DFT-r2SCAN gives Nb diffusion in Cu (bulk) (remark: this method missed its lab check) a sum of migration energy and any defect formation energy of 1.78 eV.
RPBE gives grain boundary diffusion of B along the Σ7 (321)[1̄11] symmetric tilt boundary in fcc Rh (remark: the same calculation in r2SCAN missed its lab check) an activation energy for diffusion along [1̄11] (including any defect formation energy) of 1.01 eV, an activation energy for diffusion along [14̄5] (including any defect formation energy) of 1.56 eV, an activation energy in the easiest direction minus the bulk value of -1.03 eV and an activation energy in the easiest direction minus the bulk value, plus the segregation energy of -1.96 eV.
RPBE gives Mo diffusion in bulk hcp Ru (remark: the same calculation in r2SCAN missed its lab check) a sum of migration energy and any defect formation energy of 4.90 eV.
DFT-PBEsol predicts that sulfur diffusion along the Σ=5 (001) twist boundary of face-centred cubic Ir (remark: the same calculation in r2SCAN missed its lab check) has an activation energy for diffusion along [310] (including any defect formation energy) of 2.50 eV and an activation energy for diffusion along [1̄30] (including any defect formation energy) of 2.49 eV.